First-principles data

Within PET-OMat-S (machine-learned potential), the barium copper phosphide BaCuP (space group P6₃/mmc) is found to have a formation energy of -0.74 eV per atom. Within PBE+D3(BJ), the indium gallium aluminum arsenide InGa₂Al₂As₅ (space group Cm) (remark: doubtful: it includes the strain energy of another functional's geometry) is found to have a formation energy of -0.31 eV per atom. Zn₄Zr₂SiGeN₈ (space group P1) was studied in DFT-LDA (remark: doubtful: it includes the strain energy of another functional's geometry), where its formation energy equals -0.99 eV per atom. Within GGA-PBE, Ni₄SiGe₃ (space group Pm) is found to have a formation energy of -0.35 eV per atom. the silver bismuth molybdenum oxide AgBiMo₂O₈ (space group I4̄) was studied in GGA-PBEsol, where its formation energy equals -1.65 eV per atom. Within revPBE, Si₂CGe (space group R3m) (remark: doubtful: it includes the strain energy of another functional's geometry) is found to have a formation energy of 0.40 eV per atom. Within rev-vdW-DF2, an isolated sheet of CrSeTe (space group P3m1) (1-layer slab) is found to have a formation energy of -0.20 eV per atom. Sn₂Te₂SSe (space group Cm) was studied in RPBE+D3+SOC (remark: doubtful: it includes the strain energy of another functional's geometry), where its formation energy equals -0.22 eV per atom.